Simulation summary

According to r²SCAN, ordered InI0.5Br0.5 (Pmma, orthorhombic) has a maximum eigenvalue of the hole effective-mass tensor of 3.08 mₑ, a vertical energy spacing from the valence band edge to the next band below of 0.20 eV, a smallest vertical gap to the next band up among states near the conduction band edge of 0.68 eV, a minimum splitting between the top two valence bands near the VBM of 0.13 eV, a splitting between the spin-up and spin-down conduction band minima of 0.00 eV and an energy separation between the VBM and the opposite-spin valence band edge of 0.00 eV.
At the r²SCAN+rVV10 level, In3Te4Cl (Cm, monoclinic) shows a maximum eigenvalue of the hole effective-mass tensor of 5.99 mₑ, a vertical energy spacing from the valence band edge to the next band below of 1.34 eV, a smallest vertical gap to the next band up among states near the conduction band edge of 0.57 eV, a minimum splitting between the top two valence bands near the VBM of 0.93 eV, a splitting between the spin-up and spin-down conduction band minima of 0.00 eV and an energy separation between the VBM and the opposite-spin valence band edge of 0.00 eV.
According to r²SCAN+rVV10, TlAlS2 (thallium aluminum sulfide) (I4/mcm, tetragonal) has a maximum eigenvalue of the hole effective-mass tensor of 3.069 mₑ, a vertical energy spacing from the valence band edge to the next band below of 0.88 eV, a heavier-carrier mean m* of 0.64 mₑ and an electron vs. hole anisotropy contrast of 24.9.
At the r²SCAN+rVV10 level, defect chalcopyrite cadmium gallium telluride shows a maximum eigenvalue of the hole effective-mass tensor of 0.60 mₑ, a vertical energy spacing from the valence band edge to the next band below of 0.00 eV, a smallest vertical gap to the next band up among states near the conduction band edge of 0.08 eV, a minimum splitting between the top two valence bands near the VBM of 0.00 eV, a splitting between the spin-up and spin-down conduction band minima of 0.00 eV and an energy separation between the VBM and the opposite-spin valence band edge of 0.00 eV.
According to r²SCAN, ThFeAsN (P4/nmm, tetragonal) has a maximum eigenvalue of the hole effective-mass tensor of 13.82 mₑ, a vertical energy spacing from the valence band edge to the next band below of 0.83 eV, a smallest vertical gap to the next band up among states near the conduction band edge of 0.29 eV and a minimum splitting between the top two valence bands near the VBM of 0.66 eV.
At the r²SCAN+rVV10 level, Na2CaSbH (P4/mmm, tetragonal) shows a maximum eigenvalue of the hole effective-mass tensor of 0.53 mₑ, a vertical energy spacing from the valence band edge to the next band below of 2.29 eV, a smallest vertical gap to the next band up among states near the conduction band edge of 0.00 eV, a minimum splitting between the top two valence bands near the VBM of 0.00 eV, a splitting between the spin-up and spin-down conduction band minima of 0.00 eV and an energy separation between the VBM and the opposite-spin valence band edge of 0.00 eV.
According to r²SCAN, dilithium metasilicate (Cmc2_1, orthorhombic) has a maximum eigenvalue of the hole effective-mass tensor of 3.72 mₑ, a vertical energy spacing from the valence band edge to the next band below of 0.00 eV, a smallest vertical gap to the next band up among states near the conduction band edge of 3.42 eV, a minimum splitting between the top two valence bands near the VBM of 0.00 eV, a splitting between the spin-up and spin-down conduction band minima of 0.00 eV and an energy separation between the VBM and the opposite-spin valence band edge of 0.00 eV.
At the r²SCAN+rVV10 level, ε-indium(II) selenide (P-6m2, hexagonal) shows a maximum eigenvalue of the hole effective-mass tensor of 1.64 mₑ, a vertical energy spacing from the valence band edge to the next band below of 1.22 eV, a smallest vertical gap to the next band up among states near the conduction band edge of 1.04 eV, a minimum splitting between the top two valence bands near the VBM of 1.05 eV, a splitting between the spin-up and spin-down conduction band minima of 0.00 eV and an energy separation between the VBM and the opposite-spin valence band edge of 0.00 eV. Experimentally, InSe (γ, R3m) has a hole mass of 0.17 m_e (along c, photoluminescence).
At the r²SCAN level, Sc3Ga5O12 (Pc) shows a maximum eigenvalue of the hole effective-mass tensor of 10.38 mₑ, a vertical energy spacing from the valence band edge to the next band below of 0.07 eV, a smallest vertical gap to the next band up among states near the conduction band edge of 1.13 eV, a minimum splitting between the top two valence bands near the VBM of 0.00 eV, a splitting between the spin-up and spin-down conduction band minima of 0.00 eV and an energy separation between the VBM and the opposite-spin valence band edge of 0.00 eV.
At the r²SCAN+rVV10 level, CsLiSn2O3 (cesium lithium tin oxide) (R-3c, rhombohedral) shows a maximum eigenvalue of the hole effective-mass tensor of 0.59 mₑ, a vertical energy spacing from the valence band edge to the next band below of 1.03 eV, a smallest vertical gap to the next band up among states near the conduction band edge of 0.80 eV and a minimum splitting between the top two valence bands near the VBM of 0.79 eV.
According to r²SCAN+rVV10, lead diiodide (Pnma, orthorhombic) has a maximum eigenvalue of the hole effective-mass tensor of 3.57 mₑ, a vertical energy spacing from the valence band edge to the next band below of 0.00 eV, a smallest vertical gap to the next band up among states near the conduction band edge of 0.04 eV, a minimum splitting between the top two valence bands near the VBM of 0.00 eV, a heavier-carrier mean m* of 2.14 mₑ and a ratio of the larger to the smaller of the average electron and hole effective masses of 4.59.
According to PBEsol, Ga2SnO4 (gallium tin oxide) (Ama2, orthorhombic) has a maximum eigenvalue of the hole effective-mass tensor of 12.1 mₑ, a valence-band DOS effective mass of 6.44 mₑ, a vertical energy spacing from the valence band edge to the next band below of 0.46 eV and a minimum splitting between the top two valence bands near the VBM of 0.08 eV.
According to r²SCAN+rVV10, KHSe (R3m) has a maximum eigenvalue of the hole effective-mass tensor of 1.65 mₑ, a valence-band DOS effective mass of 2.47 mₑ, a vertical energy spacing from the valence band edge to the next band below of 0.00 eV and a minimum splitting between the top two valence bands near the VBM of 0.00 eV.
At the r²SCAN+rVV10 level, CsCl-type thallous bromide shows a maximum eigenvalue of the hole effective-mass tensor of 0.42 mₑ, a vertical energy spacing from the valence band edge to the next band below of 0.98 eV, a smallest vertical gap to the next band up among states near the conduction band edge of 3.81 eV, a minimum splitting between the top two valence bands near the VBM of 0.87 eV, a heavier-carrier mean m* of 0.42 mₑ and a ratio of the larger to the smaller of the average electron and hole effective masses of 1.96. Experimentally, it has a hole mass of 0.7 m_e (cubic, polaron).
At the r²SCAN level, thallium(I) selenite (Cc, monoclinic) shows a maximum eigenvalue of the hole effective-mass tensor of 7.49 mₑ, a valence-band DOS effective mass of 5.57 mₑ, a vertical energy spacing from the valence band edge to the next band below of 0.30 eV, a minimum splitting between the top two valence bands near the VBM of 0.05 eV, a ratio of the larger to the smaller of the average electron and hole effective masses of 2.33 and a heavier-carrier mean m* of 2.48 mₑ.
At the r²SCAN level, magnesium orthostannate (Pbam, orthorhombic) shows a maximum eigenvalue of the hole effective-mass tensor of 3.98 mₑ, a vertical energy spacing from the valence band edge to the next band below of 0.28 eV, a smallest vertical gap to the next band up among states near the conduction band edge of 1.91 eV and a minimum splitting between the top two valence bands near the VBM of 0.15 eV.
According to r²SCAN, ordered Hg0.25Zn0.75Se (I-42m, tetragonal) has a maximum eigenvalue of the hole effective-mass tensor of 0.67 mₑ, a valence-band DOS effective mass of 1.33 mₑ, a vertical energy spacing from the valence band edge to the next band below of 0.00 eV and a minimum splitting between the top two valence bands near the VBM of 0.00 eV.
According to r²SCAN+rVV10, CsSnI2Cl (Pmc2_1, orthorhombic) has a maximum eigenvalue of the hole effective-mass tensor of 0.27 mₑ, a vertical energy spacing from the valence band edge to the next band below of 1.25 eV, a smallest vertical gap to the next band up among states near the conduction band edge of 0.37 eV, a minimum splitting between the top two valence bands near the VBM of 1.11 eV, a splitting between the spin-up and spin-down conduction band minima of 0.00 eV and an energy separation between the VBM and the opposite-spin valence band edge of 0.00 eV.
At the r²SCAN+rVV10 level, Ba2MnS3 (barium manganese sulfide) (Pnma, orthorhombic) shows a maximum eigenvalue of the hole effective-mass tensor of 20.45 mₑ, a vertical energy spacing from the valence band edge to the next band below of 0.15 eV, a smallest vertical gap to the next band up among states near the conduction band edge of 0.13 eV, a minimum splitting between the top two valence bands near the VBM of 0.00 eV, a splitting between the spin-up and spin-down conduction band minima of 0.00 eV and an energy separation between the VBM and the opposite-spin valence band edge of 0.00 eV.
According to r²SCAN+rVV10, Tl2SeBr4Cl2 (I4/mmm) has a maximum eigenvalue of the hole effective-mass tensor of 3.67 mₑ, a vertical energy spacing from the valence band edge to the next band below of 0.22 eV, a smallest vertical gap to the next band up among states near the conduction band edge of 1.14 eV, a minimum splitting between the top two valence bands near the VBM of 0.00 eV, a splitting between the spin-up and spin-down conduction band minima of 0.00 eV and an energy separation between the VBM and the opposite-spin valence band edge of 0.00 eV.
At the r²SCAN+rVV10 level, TlOBr (Pmmn) shows a maximum eigenvalue of the hole effective-mass tensor of 5.859 mₑ, a vertical energy spacing from the valence band edge to the next band below of 0.14 eV and an electron effective mass averaged in the layer plane of 0.21 mₑ.
At the r²SCAN+rVV10 level, cubic double perovskite Cs2BiCuBr6 shows a maximum eigenvalue of the hole effective-mass tensor of 0.48 mₑ, a vertical energy spacing from the valence band edge to the next band below of 0.36 eV, a smallest vertical gap to the next band up among states near the conduction band edge of 2.14 eV, a minimum splitting between the top two valence bands near the VBM of 0.27 eV, a largest effective mass of either carrier type along any direction of 0.48 mₑ and a larger of the electron and hole density-of-states effective masses of 1.35 mₑ.
At the r²SCAN level, NbSe2Br2 (C2/m, monoclinic) shows a maximum eigenvalue of the hole effective-mass tensor of 5.41 mₑ, a valence-band DOS effective mass of 3.41 mₑ, a vertical energy spacing from the valence band edge to the next band below of 1.06 eV, a minimum splitting between the top two valence bands near the VBM of 0.81 eV, an in-plane electron effective mass anisotropy ratio (max/min) of 19.5 and an electron effective mass along the lightest in-plane direction of 0.38 mₑ.
At the r²SCAN level, CaZn2AsP (P3m1, trigonal) shows a maximum eigenvalue of the hole effective-mass tensor of 0.66 mₑ, a vertical energy spacing from the valence band edge to the next band below of 0.00 eV, a smallest vertical gap to the next band up among states near the conduction band edge of 0.80 eV, a minimum splitting between the top two valence bands near the VBM of 0.00 eV and a heavier-carrier mean m* of 0.34 mₑ.
At the r²SCAN level, CaSnN2 (R-3m) shows a maximum eigenvalue of the hole effective-mass tensor of 0.89 mₑ, a vertical energy spacing from the valence band edge to the next band below of 0.48 eV, a smallest vertical gap to the next band up among states near the conduction band edge of 2.24 eV and a minimum splitting between the top two valence bands near the VBM of 0.00 eV.
At the r²SCAN level, SnSe (P213) shows a maximum eigenvalue of the hole effective-mass tensor of 0.24 mₑ, a vertical energy spacing from the valence band edge to the next band below of 0.01 eV, a smallest vertical gap to the next band up among states near the conduction band edge of 0.00 eV, a minimum splitting between the top two valence bands near the VBM of 0.00 eV and a heavier-carrier mean m* of 0.33 mₑ. As measured, SnSe (orthorhombic, Pnma) has a hole mass of 0.15 m_e (density-of-states).
At the r²SCAN level, Bi2SiO5 (Aem2) shows a maximum eigenvalue of the hole effective-mass tensor of 4.65 mₑ, a vertical energy spacing from the valence band edge to the next band below of 0.40 eV, a smallest vertical gap to the next band up among states near the conduction band edge of 0.91 eV and a minimum splitting between the top two valence bands near the VBM of 0.31 eV.
At the r²SCAN+rVV10 level, platinum(IV) sulfide (P6_3mc, hexagonal) shows a maximum eigenvalue of the hole effective-mass tensor of 2.36 mₑ, a vertical energy spacing from the valence band edge to the next band below of 0.32 eV, a smallest vertical gap to the next band up among states near the conduction band edge of 0.80 eV, a minimum splitting between the top two valence bands near the VBM of 0.00 eV and a hole Fermi surface complexity factor of 8.6.
At the r²SCAN+rVV10 level, Ga2GeS4 (P-3m1, trigonal) shows a maximum eigenvalue of the hole effective-mass tensor of 6.20 mₑ, a vertical energy spacing from the valence band edge to the next band below of 1.64 eV, a smallest vertical gap to the next band up among states near the conduction band edge of 0.22 eV, a minimum splitting between the top two valence bands near the VBM of 1.10 eV and an electron effective mass averaged in the layer plane of 0.31 mₑ.
According to r²SCAN, Rb2Sn2O3 (rubidium tin oxide) (R-3m, rhombohedral) has a maximum eigenvalue of the hole effective-mass tensor of 0.37 mₑ, a vertical energy spacing from the valence band edge to the next band below of 2.28 eV, a smallest vertical gap to the next band up among states near the conduction band edge of 0.00 eV, a minimum splitting between the top two valence bands near the VBM of 2.18 eV and a heavier-carrier mean m* of 0.47 mₑ.
According to r²SCAN+rVV10, ordered MnSe0.8S0.2 (R-3m, rhombohedral) has a maximum eigenvalue of the hole effective-mass tensor of 1.00 mₑ, a vertical energy spacing from the valence band edge to the next band below of 0.00 eV, a smallest vertical gap to the next band up among states near the conduction band edge of 0.00 eV and a minimum splitting between the top two valence bands near the VBM of 0.00 eV.
At the r²SCAN level, TlLaTeO6 (P312) shows a maximum eigenvalue of the hole effective-mass tensor of 7.30 mₑ, a vertical energy spacing from the valence band edge to the next band below of 0.31 eV, a smallest vertical gap to the next band up among states near the conduction band edge of 2.05 eV and a minimum splitting between the top two valence bands near the VBM of 0.00 eV.